First-principles data

[PBEsol] YSc2GaN4 (Cm): static permittivity = 48
[r2SCAN] Ti-Co-Ni-Al compound Ti2Co3Ni2Al3 (P4mm), in the unit cell of Ti2Ru3Ni2Al3: mean distance to the nearest neighbour = 2.574 Å, mean distance from the Co site to its 14 nearest neighbours = 2.759 Å
[r2SCAN] In2Sc3Ga2N7 (I4mm): lattice constant a = 3.185 Å, lattice constant c = 31.34 Å, density = 6.289 g/cm³, mean distance to the nearest neighbour = 2.177 Å
[MS1] β1-Cu3Al (Fm-3m), +0.5% uniaxial strain along [111]: density of states within about 0.2 eV of the Fermi level = 0.259 states/eV per atom, mean Fermi velocity = 12.03 10⁵ m/s, energy relative to the unstrained cell = 0.018 meV/atom, uniaxial stress, positive in tension = 1.457 GPa
[PBEsol] AuSbS2 (Pnma), at 3 GPa: onset of strong absorption (10 per μm) = 1.348 eV, reflectance at 589 nm = 50.21 %, refractive index at 589 nm = 4.311, extinction coefficient at 589 nm = 2.536, refractive index at 193 nm = 1.848, extinction coefficient at 193 nm = 2.031
[PBEsol] Ru5Pd2Si2Ge2 (P3m1): volume = 14 Å³ per atom
[DD-r2SCANH] Sr2CPNIBr (Pm): theoretical smallest direct gap = 4.809 eV
[N12] Hg6SSe2Te3 (Pmm2) (remark: without LO-TO splitting): top optical phonon = 229 cm⁻¹
[HSE06] UNi2P2O10 (P-1): theoretical band gap = 3.7 eV
[PBEsol] In5AsSb4 (I-4): volume = 33 Å³ per atom
[HSE06] 2H-InAgO2: bulk modulus = 122 GPa
[HSE06] Ta-Cu-Au-Zn compound Ta3CuAu2Zn6 (Cmmm): energy of formation = -0.1 eV per atom
[PET-OMat-S (machine-learned potential)] MgLa2SiO6 (R-3): volume = 11 Å³ per atom
[r2SCAN] Rh-Ir-Al compound Rh3IrAl4 (P4/mmm), at p = 5 GPa: change in volume = -2.115 %
[r2SCAN] lanthanum gallium oxide (LaGaO) (P4/nmm): lowest optical phonon at the zone centre (negative if imaginary) = -43.73 cm⁻¹
[N12] copper molybdenum fluoride (CuMoF6) (P3) (remark: doubtful: it includes the strain energy of another functional's geometry): energy relative to the R-3 order = 104.6 meV/atom
[r2SCAN] Y9Al3SO2 (P-3m1), +0.75% uniaxial strain along [0001]: density of states within about 0.4 eV of the Fermi level = 0.621 states/eV per atom, energy relative to the unstrained cell = 0.444 meV/atom, uniaxial stress, positive in tension = 0.770 GPa
[PET-OMAD-S (machine-learned potential)] lead cadmium telluride (Pb4CdTe5) (I4/mmm): lowest optical phonon at the zone centre (negative if imaginary) = -32.86 cm⁻¹
[vdW-DF3-opt2] Cu3AsS4 (Pmn21) (remark: doubtful: it includes the strain energy of another functional's geometry): energy of formation = -0.3 eV per atom [measured: formation enthalpy = -179 kJ/mol (enargite, 298.15 K)]
[PET-OMat-S (machine-learned potential)] Au-Cd compound Au3Cd4 (I4/mmm): volume = 20 Å³ per atom
[PBEsol] VCo3Ge3Si (R3): density = 8.024 g/cm³, mean distance to the nearest neighbour = 2.350 Å, lattice constant a = 6.543 Å, lattice constant c = 7.933 Å, mean distance from the V site to its 13 nearest neighbours = 2.641 Å
[LDA] CaMnAsH (P4/nmm), at p = 15 GPa: net moment = 0.4 μB per atom
[PBEsol] YTaNi2Sn2 (R3m): theoretical smallest direct gap = 0.790 eV
[SevenNet-0 (machine-learned potential)] RbCuInF6 (P312): volume = 18 Å³ per atom